First-principles data

[PW91] (111)-oriented Au₃Cd surface (space group Pm3̄m, #221), 4.9-Å-thick slab (remark: doubtful): density of states within about 0.2 eV of the Fermi level = 0.528 states/eV per atom
[PW91] Li₃Ag (space group P6₃/mmc, #194): density of states within about 0.2 eV of the Fermi level = 0.363 states/eV per atom
[DFT (LDA)] NbPt2 (space group Immm), (001) surface, 8.5 Å film: density of states within about 0.2 eV of the Fermi level = 1.092 states/eV per atom
[RPBE] ZnPb (space group Pm-3m): density of states within about 0.2 eV of the Fermi level = 0.478 states/eV per atom, mean Fermi velocity = 12.06 10⁵ m/s
[DFT-PBE] HfVGe (space group I4/mmm, #139): density of states within about 0.2 eV of the Fermi level = 0.512 states/eV per atom
[DFT-PBE] TiVO₄ (space group Cmmm, #65): density of states within about 0.2 eV of the Fermi level = 0.467 states/eV per atom, spin polarisation near the Fermi level = 99.74 %, largest spin moment on one atom = 0.914 μB
[DFT-PBEsol] (010)-oriented HfTaNbC₃ surface (space group Imm2, #44), 6.7-Å-thick slab: density of states within about 0.2 eV of the Fermi level = 0.223 states/eV per atom
[DFT (LDA)] (010)-oriented TiMoSi₂ surface (space group P6̄m2, #187), 8.8-Å-thick slab: density of states within about 0.2 eV of the Fermi level = 0.830 states/eV per atom